First-principles data

According to r2SCAN, a Zn atom (bonded to 4 O at 1.88 to 2.14 Å) in amorphous Ga-Zn oxide (Ga:Zn = 1:2) (defect-free, quenched sample 6) (remark: such values missed their lab check; a learned potential made the glass) has a quadrupole coupling C_Q of ⁶⁷Zn of 26.8 MHz and a field-gradient asymmetry η of 0.53.

At the HSE06 on r2SCAN geometries level, a Zn atom (bonded to 4 O; 2.60 Å from the defect) at interstitial H (charge +1; as a hydroxyl; nearest metals Zn at 2.3 Å, Zn at 2.4 Å, Zn at 2.5 Å, Zn at 2.6 Å and Zn at 3.1 Å) in amorphous indium zinc oxide with an atomic In:Zn ratio of 1:5 (remark: such values missed their lab check; a learned potential made the glass; the sign means little, as η is near 1) shows a quadrupole coupling C_Q of ⁶⁷Zn of 13.0 MHz.

At the HSE06 on r2SCAN geometries level, a Zn atom (bonded to 4 O; 2.66 Å from the defect) at interstitial H (charge +1; as a hydroxyl; nearest metals Zn at 2.5 Å, In at 2.6 Å, In at 2.6 Å, Zn at 2.7 Å and In at 2.8 Å) in amorphous indium zinc oxide with an atomic In:Zn ratio of 2:1 (remark: such values missed their lab check; a learned potential made the glass) shows a quadrupole coupling C_Q of ⁶⁷Zn of 21.4 MHz.

At the r2SCAN level, a Zn atom (bonded to 4 O; 3.26 Å from the defect) at an O vacancy holding one H (charge +1; as H on metal; the missing O was bonded to 2 Ga and 1 Zn; nearest metals Ga at 1.7 Å, Ga at 1.7 Å, Zn at 2.6 Å, Ga at 3.5 Å and Zn at 3.5 Å) in amorphous In-Ga-Zn oxide (In:Ga:Zn = 2:3:1) (remark: such values missed their lab check; a learned potential made the glass; includes a lasting rearrangement of the glass; the sign means little, as η is near 1) shows a quadrupole coupling C_Q of ⁶⁷Zn of 29.5 MHz and a field-gradient asymmetry η of 0.91.

According to HSE06 on r2SCAN geometries, a Zn atom (bonded to 4 O at 1.88 to 2.14 Å) in amorphous gallium zinc oxide with an atomic Ga:Zn ratio of 2:1 (quenched, defect-free, sample ID 4) (remark: such values missed their lab check; a learned potential made the glass) has a quadrupole coupling C_Q of ⁶⁷Zn of 30.2 MHz.

At the r2SCAN level, a Zn atom (bonded to 4 O at 1.87 to 2.13 Å) in amorphous indium zinc oxide with an atomic In:Zn ratio of 1:2 (quenched, defect-free, sample ID 6) (remark: such values missed their lab check; a learned potential made the glass) shows a quadrupole coupling C_Q of ⁶⁷Zn of -26.4 MHz and a field-gradient asymmetry η of 0.25.

According to HSE06 on r2SCAN geometries, a Zn atom (bonded to 4 O; 2.67 Å from the defect) at an O vacancy (charge +2; the missing O was bonded to 1 In and 3 Zn; nearest metals Zn at 2.4 Å, In at 2.4 Å, Zn at 2.5 Å, Zn at 2.7 Å and Zn at 2.9 Å) in amorphous indium zinc oxide with an atomic In:Zn ratio of 1:3 (remark: such values missed their lab check; a learned potential made the glass) has a quadrupole coupling C_Q of ⁶⁷Zn of 24.6 MHz.

According to r2SCAN, a Zn atom (bonded to 4 O at 1.91 to 2.08 Å) in amorphous gallium zinc oxide with an atomic Ga:Zn ratio of 1:5 (quenched, defect-free, sample ID 7) (remark: such values missed their lab check; a learned potential made the glass) has a quadrupole coupling C_Q of ⁶⁷Zn of -24.4 MHz and a field-gradient asymmetry η of 0.50.

According to r2SCAN, a Zn atom (bonded to 4 O; 3.47 Å from the defect) at interstitial H (charge +1; as a hydroxyl; nearest metals In at 2.4 Å, In at 2.6 Å, Ga at 3.0 Å, In at 3.1 Å and In at 3.3 Å) in amorphous mixed oxide of indium, gallium and zinc in the atomic proportions 3:2:1 (remark: such values missed their lab check; a learned potential made the glass) has a quadrupole coupling C_Q of ⁶⁷Zn of -22.4 MHz and a field-gradient asymmetry η of 0.30.

At the r2SCAN level, a Zn atom (bonded to 4 O; 3.78 Å from the defect) at an O vacancy holding one H (charge +1; as H on metal; the missing O was bonded to 2 Ga and 1 Zn; nearest metals Ga at 1.8 Å, Zn at 2.0 Å, Ga at 3.1 Å, Ga at 3.5 Å and Zn at 3.6 Å) in amorphous gallium zinc oxide with an atomic Ga:Zn ratio of 1:1 (remark: such values missed their lab check; a learned potential made the glass) shows a quadrupole coupling C_Q of ⁶⁷Zn of 17.6 MHz and a field-gradient asymmetry η of 0.73.

According to LAK on r2SCAN geometries, a Zn atom (bonded to 5 O; to 4 O without the defect; 2.50 Å from the defect) at interstitial H (charge -1; as a hydroxyl; nearest metals Zn at 2.5 Å, In at 2.7 Å, In at 2.8 Å, In at 3.0 Å and Zn at 3.1 Å) in amorphous mixed oxide of indium, gallium and zinc in the atomic proportions 2:1:2 (remark: such values missed their lab check; a learned potential made the glass; metals trap two of the electrons, and in HSE06 such forms are almost never as stable as charge +1; includes a lasting rearrangement of the glass) has a quadrupole coupling C_Q of ⁶⁷Zn of -17.5 MHz.

According to HSE06 on r2SCAN geometries, a Zn atom (bonded to 4 O; 3.64 Å from the defect) at an O vacancy with one H 2.8 Å away (charge -1; as H on metal; the missing O was bonded to 3 In; the metals nearest to the vacant site are In at 1.6 Å, In at 1.8 Å, In at 2.3 Å, In at 3.2 Å and Ga at 3.6 Å) in amorphous In-Ga-Zn oxide (In:Ga:Zn = 3:1:1) (remark: such values missed their lab check; a learned potential made the glass; it may ionize in a larger cell; metals trap two of the electrons, and in HSE06 such forms are almost never as stable as charge +1) has a quadrupole coupling C_Q of ⁶⁷Zn of 24.4 MHz.

At the LAK on r2SCAN geometries level, a Zn atom (bonded to 4 O; 3.82 Å from the defect) at an O vacancy holding one H (charge +1; as H on metal; the missing O was bonded to 1 In and 2 Zn; nearest metals Zn at 1.8 Å, Zn at 1.9 Å, In at 2.4 Å, In at 3.4 Å and Zn at 3.5 Å) in amorphous indium zinc oxide with an atomic In:Zn ratio of 1:1 (remark: such values missed their lab check; a learned potential made the glass) shows a quadrupole coupling C_Q of ⁶⁷Zn of 17.7 MHz.

According to LAK on r2SCAN geometries, a Zn atom (bonded to 4 O; 3.18 Å from the defect) at interstitial H (charge +1; as a hydroxyl; nearest metals Zn at 2.4 Å, Zn at 2.4 Å, Zn at 2.7 Å, In at 2.8 Å and Ga at 2.9 Å) in amorphous InGaZnO4 of low density (5.24 g/cm³) (remark: such values missed their lab check; a learned potential made the glass; includes a lasting rearrangement of the glass) has a quadrupole coupling C_Q of ⁶⁷Zn of -10.6 MHz.

According to r2SCAN, a Zn atom (neighbours O at 1.90, 1.97, 2.10 and 2.16 Å; nearest metal Zn at 2.74 Å; 2.33 Å from the defect) at an O vacancy (charge +2; the missing O was bonded to 2 In and 1 Zn; nearest metals Zn at 2.3 Å, In at 2.5 Å, In at 2.9 Å, Zn at 3.2 Å and In at 3.2 Å) in amorphous In-Zn oxide (In:Zn = 5:1) (remark: such values missed their lab check; a learned potential made the glass) has a quadrupole coupling C_Q of ⁶⁷Zn of 40.3 MHz and a field-gradient asymmetry η of 0.73.

According to HSE06 on r2SCAN geometries, a Zn atom (bonded to 3 O; to 4 O without the defect; 2.33 Å from the defect) at an O vacancy holding one H (charge +1; as H on metal; the missing O was bonded to 1 In, 1 Ga and 1 Zn; nearest metals Ga at 1.8 Å, Zn at 2.3 Å, In at 2.6 Å, Ga at 3.2 Å and Zn at 3.3 Å) in amorphous mixed oxide of indium, gallium and zinc in the atomic proportions 1:2:1 (remark: such values missed their lab check; a learned potential made the glass) has a quadrupole coupling C_Q of ⁶⁷Zn of 46.2 MHz.

At the HSE06 on r2SCAN geometries level, a Zn atom (bonded to 4 O; 2.94 Å from the defect) at an O vacancy holding two H (charge 0; as two H on metals; the missing O was bonded to 3 Ga; nearest metals Ga at 1.7 Å, Ga at 1.9 Å, Ga at 2.0 Å, Ga at 3.2 Å and Zn at 3.2 Å) in amorphous Ga-Zn oxide (Ga:Zn = 5:1) (remark: such values missed their lab check; a learned potential made the glass; includes a lasting rearrangement of the glass) shows a quadrupole coupling C_Q of ⁶⁷Zn of -13.6 MHz.

According to HSE06 on r2SCAN geometries, a Zn atom (bonded to 5 O at 2.03 to 2.19 Å) in amorphous In-Ga-Zn oxide (In:Ga:Zn = 1:3:2) (defect-free, quenched sample 8) (remark: such values missed their lab check; a learned potential made the glass) has a quadrupole coupling C_Q of ⁶⁷Zn of 28.2 MHz.

At the r2SCAN level, a Zn atom (bonded to 4 O at 1.95 to 2.02 Å) in amorphous mixed oxide of indium, gallium and zinc in the atomic proportions 1:3:6 (quenched, defect-free, sample ID 5) (remark: such values missed their lab check; a learned potential made the glass) shows a quadrupole coupling C_Q of ⁶⁷Zn of 19.6 MHz and a field-gradient asymmetry η of 0.63.

At the r2SCAN level, a Zn atom (bonded to 4 O at 1.93 to 2.00 Å) in amorphous In-Ga-Zn oxide (In:Ga:Zn = 5:1:6) (defect-free, quenched sample 5) (remark: such values missed their lab check; a learned potential made the glass) shows a quadrupole coupling C_Q of ⁶⁷Zn of 9.6 MHz and a field-gradient asymmetry η of 0.33.

According to HSE06 on r2SCAN geometries, a Zn atom (bonded to 4 O at 1.91 to 2.06 Å) in amorphous mixed oxide of indium, gallium and zinc in the atomic proportions 4:1:1 (quenched, defect-free, sample ID 6) (remark: such values missed their lab check; a learned potential made the glass) has a quadrupole coupling C_Q of ⁶⁷Zn of -19.7 MHz.

At the r2SCAN level, a Zn atom (bonded to 4 O; 2.95 Å from the defect) at an O vacancy (charge +2; the missing O was bonded to 1 Ga and 3 Zn; nearest metals Zn at 2.1 Å, Zn at 2.3 Å, Ga at 2.9 Å, Zn at 2.9 Å and Zn at 3.4 Å) in amorphous mixed oxide of indium, gallium and zinc in the atomic proportions 1:1:2 (remark: such values missed their lab check; a learned potential made the glass; the sign means little, as η is near 1) shows a quadrupole coupling C_Q of ⁶⁷Zn of -27.2 MHz and a field-gradient asymmetry η of 0.96.

According to LAK on r2SCAN geometries, a Zn atom (neighbours O at 2.00, 2.01 and 2.06 Å; H at 1.64 Å; nearest metal Ga at 2.74 Å; 1.64 Å from the defect) at interstitial H (charge -1; as H on metal; nearest metals Zn at 1.6 Å, Ga at 1.8 Å, Ga at 2.4 Å, Ga at 2.8 Å and Ga at 2.9 Å) in amorphous mixed oxide of indium, gallium and zinc in the atomic proportions 1:4:1 (remark: such values missed their lab check; a learned potential made the glass; usually not the lowest form at this charge; includes a lasting rearrangement of the glass; the sign means little, as η is near 1) has a quadrupole coupling C_Q of ⁶⁷Zn of 24.0 MHz and a field-gradient asymmetry η of 1.

According to LAK on r2SCAN geometries, a Zn atom (bonded to 4 O; 3.64 Å from the defect) at an O vacancy holding one H (charge -1; as H on metal; the missing O was bonded to 1 In, 1 Ga and 1 Zn; nearest metals Zn at 1.5 Å, Ga at 1.8 Å, In at 2.0 Å, Ga at 2.7 Å and Zn at 3.5 Å) in amorphous mixed oxide of indium, gallium and zinc in the atomic proportions 2:1:1 (remark: such values missed their lab check; a learned potential made the glass; the structure isn't a minimum in HSE06; it may ionize in a larger cell; metals trap two of the electrons, and in HSE06 such forms are almost never as stable as charge +1) has a quadrupole coupling C_Q of ⁶⁷Zn of 24.0 MHz.

At the HSE06 on r2SCAN geometries level, a Zn atom (bonded to 5 O; 3.31 Å from the defect) at an O vacancy holding one H (charge -1; as H on metal; the missing O was bonded to 2 In and 1 Ga; nearest metals In at 1.9 Å, Ga at 1.9 Å, In at 2.4 Å, Zn at 2.6 Å and Zn at 3.3 Å) in amorphous mixed oxide of indium, gallium and zinc in the atomic proportions 2:1:3 (remark: such values missed their lab check; a learned potential made the glass; it may ionize in a larger cell; metals trap two of the electrons, and in HSE06 such forms are almost never as stable as charge +1; the sign means little, as η is near 1) shows a quadrupole coupling C_Q of ⁶⁷Zn of -23.9 MHz.

According to LAK on r2SCAN geometries, a Zn atom (bonded to 5 O; 3.74 Å from the defect) at an O vacancy (charge 0; the missing O was bonded to 4 In; nearest metals In at 2.0 Å, In at 2.1 Å, In at 2.2 Å, In at 2.6 Å and Ga at 3.5 Å) in amorphous mixed oxide of indium, gallium and zinc in the atomic proportions 3:1:2 (remark: such values missed their lab check; a learned potential made the glass; includes a lasting rearrangement of the glass) has a quadrupole coupling C_Q of ⁶⁷Zn of 17.9 MHz.

According to LAK on r2SCAN geometries, a Zn atom (bonded to 4 O; 2.98 Å from the defect) at interstitial H (charge +1; as a hydroxyl; nearest metals In at 2.7 Å, Zn at 2.9 Å, In at 3.0 Å, Zn at 3.0 Å and In at 3.0 Å) in amorphous In-Ga-Zn oxide (In:Ga:Zn = 2:2:1) (remark: such values missed their lab check; a learned potential made the glass; includes a lasting rearrangement of the glass; the sign means little, as η is near 1) has a quadrupole coupling C_Q of ⁶⁷Zn of 24.0 MHz.